We ran PBEsol ΔSCF on HSE06 geometries on an N atom (bonded to 4 Si at 1.73 to 1.97 Å; 3.0 Å from the defect's centre; 4.1 Å into the amorphous Si3N4 from the interface at the N face (000-1) of Al0.25Ga0.75N) at interstitial H (charge -1; 5.4 Å into the amorphous Si3N4 from the interface at the N face (000-1) of Al0.25Ga0.75N) in a stack of Si3N4/Al0.25Ga0.75N structure with polar interfaces (remark: atoms' shifts narrowly missed their lab check; one small model of the interface; includes a wider rearrangement of the stack; includes this model's interface dipole) and found that its shift in the nitrogen 1s core-electron binding energy from its mean inside the pristine Al0.25Ga0.75N is 0.97 eV, its initial-state contribution to the N 1s core-level shift relative to the mean line position inside defect-free Al0.25Ga0.75N is 0.34 eV and its N 1s core-level shift due to final-state screening, measured from the interior average of the Al0.25Ga0.75N with the defect absent is 0.63 eV. We ran r²SCAN ΔSCF on HSE06 geometries on an N atom (bonded to 3 Si at 1.70 to 1.78 Å; 1.8 Å from the defect's centre; 3.7 Å into the amorphous Si3N4 from the interface at the N face (000-1) of GaN) at a Si dangling bond (backed by three N) (charge 0; spin moment 1 μB; 5.1 Å into the amorphous Si3N4 from the interface at the N face (000-1) of GaN) in a stack of Si3N4/GaN structure with polar interfaces (remark: atoms' shifts narrowly missed their lab check; one small model of the interface; the mean of any spin-split line) and found that its change in the same atom's N 1s binding energy on introducing the defect is -0.07 eV. When an N atom (bonded to 2 C and Zr; one of 2 alike) of intact adsorbed ZrCp(NMe2)3 on F-covered Si(100)-p(2×1) with all dimers doubly occupied (one F per dimer Si) (surface coverage 0.85 nm⁻²) is calculated with HSE06 ΔSCF on r²SCAN+rVV10 geometries (remark: not checked against measurements; at best metastable, as a reacted form is lower), the nitrogen 1s core-level binding-energy shift relative to gas-phase CpZr(NMe2)3 N bonded to 2 C and Zr, averaged over 3 atoms is 0.64 eV. We ran RPBE ΔSCF on r²SCAN+rVV10 geometries on an N atom (bonded to H, and to 2 Si and 2 Ti of the surface) of intact adsorbed NH on bare TiSi2 (001) substrate (C54 phase) (surface coverage 0.64 nm⁻²) (remark: not checked against measurements; the thin slab distorts; the surface is metastable, as it has a lower form) and found that its work-function-corrected N 1s binding energy shift vs. N with 3 bonded H neighbours in NH3 vapour (Φ of the adsorbate-free surface added) is -3.24 eV. We ran HSE06 ΔSCF on r²SCAN+rVV10 geometries on an N atom (in C12H29N3Ta; bonded to C and Ta) of the adsorbed product of the step O-H* + Ta(NtBu)(NEt2)3 → O-Ta(NtBu)(NEt2)2* + HNEt2 on amorphous HfO2 with 6.7 OH per nm² (coverage 0.84 per nm²) (remark: not checked against measurements; one small patch, and a learned potential made the glass; the product may have lower forms) and found that its core-level N 1s binding-energy shift (relative to N bonded to C and Ta in gaseous Ta(NtBu)(NEt2)3) is -0.68 eV. When aluminum on the gallium site complexed with aluminum on the gallium site in wurtzite GaN (charge 0, atom: N with 2 Al at 1.90 to 1.91 Å and 2 Ga at 1.96 Å, 1.9 Å from the defect) is calculated with HSE06 ΔSCF on r²SCAN geometries (remark: such values missed their lab check), the N 1s core-level shift relative to the perfect crystal is -0.14 eV. We ran r²SCAN ΔSCF on r²SCAN+rVV10 geometries on an N atom (in a molecule with no bond to the surface; bonded to 2 H and C; accepting an H bond from O) of intact adsorbed ethylenediamine on α-cristobalite SiO2(101) with 4.9 single silanols per nm² (coverage 0.61 per nm²) (remark: not checked against measurements) and found that its core-level N 1s binding-energy shift (relative to N bonded to 2 H and C in gaseous ethylenediamine, a mean over 2 such atoms) is 1.11 eV, its initial-state part of the N 1s shift (relative to N bonded to 2 H and C in gaseous ethylenediamine, a mean over 2 such atoms) is 1.93 eV and its final-state (screening) part of the N 1s shift (relative to N bonded to 2 H and C in gaseous ethylenediamine, a mean over 2 such atoms) is -0.82 eV. When an N atom (bonded to 2 C and Si, and to Cu of the surface) of intact adsorbed trimethyl(pyrrolidino)silane on Cu(111) (clean surface) (surface coverage 0.67 nm⁻²) is calculated with PBEsol ΔSCF on r²SCAN+rVV10 geometries (remark: not checked against measurements), the core-level N 1s binding-energy shift (relative to N bonded to 2 C and Si in gaseous SiMe3(NC4H8), after adding the adsorbate-free surface's work function) is 0.07 eV. When an N atom (bonded to 2 H and N, and to Ti of the surface; one of 2 alike) of intact adsorbed N2H4 on OH-terminated anatase TiO2(001) (4.7 terminal OH nm⁻²) (surface coverage 0.78 nm⁻²) is calculated with PBEsol ΔSCF on r²SCAN+rVV10 geometries (remark: not checked against measurements; the real surface's full reconstruction is left out), the N 1s core-level shift (CLS) from the line of N with bonds to 2 H and to N in gas-phase N2H4 is 0.57 eV. We ran r²SCAN ΔSCF on r²SCAN+rVV10 geometries on an N atom (bonded to 2 C and Zr, and to Al of the surface) of intact adsorbed Zr(NMe2)4 on amorphous Al2O3 with 7.2 OH per nm² (coverage 0.45 per nm²) (remark: not checked against measurements; one small patch, and a learned potential made the glass; the surface is metastable, as it has a lower form; at best metastable, as a reacted form is lower) and found that its N 1s BE shift vs. N bonded to 2 C and Zr in TDMAZ vapor is 0.45 eV, its initial-state component of the N 1s chemical shift with respect to nitrogen bonded to 2 C and one Zr in gaseous tetrakis(dimethylamino)zirconium is 0.96 eV and its relaxation contribution to the N 1s BE shift relative to N bonded to 2 C and Zr in the free Zr(NMe2)4 molecule is -0.51 eV. When F on O's site next to N on O's site in hexagonal La2O3 (P-3m1) (charge -2, on the O site with 6 La at 2.73 Å and the O site with 4 La at 2.37 to 2.45 Å, atom: N with 4 La at 2.26 to 2.44 Å, part of the defect) is calculated with r²SCAN ΔSCF (remark: such values missed their lab check), the ΔEB(N 1s) relative to N_O (q = -1) is -0.26 eV, the N 1s initial-state CLS vs. N_O (q = -1) is -0.18 eV and the final-state screening term in ΔEB(N 1s) relative to N_O(q = -1) is -0.08 eV. When an N atom (bonded to H and 2 C, and to Ru of the surface; donating an H bond to O) of intact adsorbed HNEt2 on O(2×2)/Ru(0001) surface with hcp-site O at 1/4 ML coverage (surface coverage 0.99 nm⁻²) is calculated with RPBE ΔSCF on r²SCAN+rVV10 geometries (remark: not checked against measurements), the core-level N 1s binding-energy shift (relative to N bonded to H and 2 C in gaseous HNEt2, after adding the adsorbate-free surface's work function) is -0.06 eV.